Computed values

rev-vdW-DF2 gives Al(CH3)2Cl* → Al(CH3)2* + Cl* on the Al-terminated D0₂₃ ZrAl3(110) surface (remark: this method puts whole depositions too far uphill) a reaction energy (each species adsorbed separately) of 0.02 eV.